Computed values

According to r2SCAN+rVV10 shifted to the HSE06 gap, NaTlAl2Cl8 [R-3] has a n(0) of 1.72, an electronic dielectric constant of 2.96, a refractive index at 589 nm of 1.75, a static electronic birefringence of 0.003, a birefringence at 589 nm of 0.004 and an Abbe coefficient of 41.